With HSE06, we obtain for the TlK2Br3(100) surface (space group Immm) (9.3-Å-thick slab) a mean nearest-neighbour (NN) spacing of 3.182 Å, a z_max − z_min of the slab's atomic positions of 7.083 Å and a minimum atomic pair distance r_min of 3.159 Å.